The Cl_C defect in NbCrAlC [P63mc] (1-in-8 replacement) was studied in SevenNet-l3i5 (machine-learned potential), where its ΔE_sub equals 1.47 eV.
a GeSnO4(010) slab [Cmmm] (film thickness 9.8 Å) was studied in DFT (PBEsol), where its ionization energy equals 7.19 eV.
Within optB88-vdW, a sheet of SnSeO4 is found to have an ionization energy of 8.15 eV.
Within EAM (force field), Fe4Co2NiPd [Pmma] (remark: doubtful: the cell and its end members may not have kept one structure) is found to have a formation energy referenced to the Pmma phases of Fe2CoNi and Fe2CoPd of 17.45 meV/atom.